{"compound": "LuTlPo2", "space_group": "R-3m", "system": "(11-20) surface, 13.2 Å film", "method": "DFT-HSE06", "calculated smallest direct gap [eV]": 1.481}
{"compound": "GST124 (GeSb2Te4)", "space_group": "R3m", "system": "substitutional Fe on the Sb site (FeSb) (site 2 of 2), substitution level 1/8", "method": "DFT (LDA)", "remark": "doubtful: the moment doesn't fit the electron count, so bands are partly filled on this k-mesh", "net spin moment of the cell [μB]": 4.465, "largest spin moment on one atom [μB]": 3.169}
{"compound": "ordered SrCuSc0.5Al0.5N", "space_group": "Imma", "method": "r2SCAN+D3(BJ)-ATM+SOC", "remark": "doubtful: it includes the strain energy of another functional's geometry", "energy of mixing from SrCuAlN and SrCuScN in the P4/nmm structure [meV/atom]": -0.287}
{"compound": "CrSc2SbO8", "space_group": "Cmmm", "method": "PBEsol+DMFT", "largest lasting moment of a d shell in the paramagnet [μB]": 1.122, "largest instantaneous moment of a d shell [μB]": 1.856}
{"compound": "LaAg4Sn", "space_group": "F-43m", "system": "Pb substituting for Sn, 25% Pb", "method": "TPSS", "density of states within about 0.4 eV of the Fermi level [states/eV per atom]": 0.474}
{"compound": "Nb3B4 (100)", "space_group": "Immm", "system": "film thickness 6.3 Å", "method": "DFT-r2SCAN", "mean distance to the nearest neighbour [Å]": 2.030, "distance between the film's outermost nuclei [Å]": 4.652, "shortest distance between two atoms [Å]": 1.760}
{"compound": "Ba3CuIn", "space_group": "C2/m", "system": "(110) surface, 8.4 Å film", "method": "DFT-HSE06", "remark": "doubtful: it includes the strain energy of another functional's geometry", "surface energy [J/m²]": 0.31}
{"compound": "In4AuPdSr2 (010)", "space_group": "Amm2", "system": "film thickness 9.1 Å", "method": "DFT-PBEsol", "work function [eV]": 3.60}
{"compound": "AlMn2Mo (110)", "space_group": "Fm-3m", "system": "film thickness 8.2 Å", "method": "DFT-r2SCAN", "remark": "doubtful", "work function [eV]": 4.54}
{"compound": "Ga3Co2La3 (010)", "space_group": "C2/m", "system": "film thickness 10.9 Å", "method": "MACE-MPA-0 (machine-learned potential)", "surface energy [J/m²]": 1.23}
{"compound": "TiP2S6", "space_group": "R3", "system": "neutral Li in an interstitial position (Li_i), vs. pure elements, 36 atoms/cell", "method": "DFT (LDA)", "remark": "doubtful: it includes the strain energy of another functional's geometry", "defect formation energy [eV]": -2.16}
{"compound": "InAl4PSb4", "space_group": "I-4", "system": "(100) surface, 19.2 Å film", "method": "DFT-HSE06", "calculated smallest direct gap [eV]": 1.179}
{"compound": "Mn5Si3-type Y5Si3", "system": "substitutional Pd on the Y site (PdY) (8-fold site), 10% Pd doping", "method": "HISS", "density of states within about 0.4 eV of the Fermi level [states/eV per atom]": 0.359}
{"compound": "FeCuSb", "space_group": "R3m", "system": "substitutional Zn on the Cu site (ZnCu) (8-fold site), substitution level 1/8", "method": "DFT-PBEsol", "density of states within about 0.4 eV of the Fermi level [states/eV per atom]": 0.632, "spin polarisation near the Fermi level [%]": -17.08, "net spin moment of the cell [μB]": 17.26, "largest spin moment on one atom [μB]": 2.620}
{"compound": "Y6P5As", "space_group": "C2/m", "system": "neutral Ar in an interstitial position (Ar_i), vs. pure elements, 36 atoms/cell", "method": "r2SCAN+D3(BJ)-ATM", "defect formation energy [eV]": 6.69}
{"compound": "CuAgCo (001)", "space_group": "C2/m", "system": "film thickness 13.5 Å", "method": "MACE-MPA-0 (machine-learned potential)", "surface energy [J/m²]": 0.87}
{"compound": "Ba2FeTaO6", "space_group": "P4/mmm", "system": "neutral O vacancy (next to 1 Fe and 1 Ta), 30-atom cell, from the pure elements", "method": "DFT-PBEsol", "remark": "not the ground state", "defect formation energy [eV]": 4.25}
{"compound": "Fe3As", "space_group": "Pm-3n", "system": "neutral Fe antisite on the As site (FeAs), 32 atoms per supercell", "method": "N12", "density of states within about 0.4 eV of the Fermi level [states/eV per atom]": 0.794, "spin polarisation near the Fermi level [%]": -29.35, "net spin moment of the cell [μB]": 58.32, "largest spin moment on one atom [μB]": 2.616}
{"compound": "Y2ScAu", "space_group": "Imm2", "system": "(010) surface, 12.7 Å film", "method": "DFT-PBEsol", "calculated band gap [eV]": 0.00}
{"compound": "Sn2Rh (101)", "space_group": "I4/mcm", "system": "film thickness 4.2 Å", "method": "HISS", "density of states within about 0.2 eV of the Fermi level [states/eV per atom]": 0.481}
{"compound": "Al2InGaTeSeS2", "space_group": "Pm", "method": "DFT-HSE06", "hole mass (harmonic mean over directions) [m_e]": 0.741}
{"compound": "orthorhombic cadmium diphosphide", "system": "substitutional Hg on the Cd site (HgCd), substitution level 1/8", "method": "DFT-HSE06", "calculated widest gap near the Fermi level [eV]": 2.076, "calculated gap between filled and empty levels [eV]": 2.076, "experiment": "undoped CdP2 (phase not stated): band gap = 1.93 eV (approximate)"}
{"compound": "ZrNiAl-type AlPdGd (10-10)", "system": "film thickness 18.5 Å", "method": "DFT-PBEsol", "work function [eV]": 2.94}
{"compound": "CaNi2P4", "space_group": "Fddd", "system": "(010) surface, 4.6 Å film", "method": "WC", "remark": "doubtful: it includes the strain energy of another functional's geometry", "surface energy [J/m²]": 1.18}